{"compound": "zinc-blende Si₀.₅Ge₀.₅", "system": "C_Si, alloy with ordered site occupancies, energetically preferred defect structure taken separately for each charge", "method": "HSE", "remark": "the same atoms are lower as another defect; not checked against measurements", "triply degenerate eigenvalue of the elastic dipole tensor (q = 0, > 0 for dilatation of the crystal) [eV]": -12.3}
{"compound": "diamond cubic Si", "space_group": "Fd-3m", "system": "Pd on Si's site, in its lowest form at each charge", "method": "HSE", "isotropic elastic dipole in charge state +2 with the Fermi level at the VBM (positive for lattice expansion) [eV]": -0.2}